Simulation summary

We ran optB88-vdW//r2SCAN+rVV10 on the reaction O-H* + Ru(acac)2(CO)2 → O-Ru(acac)(CO)2* + Hacac (Ru(acac)2(CO)2 = bis(acetylacetonato)dicarbonylruthenium) at a full inhibitor layer of bis(dimethylamino)dimethylsilane (bound by SiMe2(NMe2)2 + H* → SiC4H12N* + C2H7N; 0.7 per nm²) on SiOCH model surface of methylated a-SiO2 (2.8 Si-CH3/nm², 1.4 OH/nm²) (lateral cell area: 1.45 nm²) (remark: not checked against measurements; from a constrained structure, not a true saddle; one patch of a glass that a learned potential made; the slab may have a lower form) and found that its transition-state energy referenced to the reactants at infinite separation is 0.25 eV, its surface reaction barrier starting from the adsorbed state is 1.36 eV and its TS energy on the inhibited surface relative to that on the uninhibited surface, each at its best site is 0.28 eV.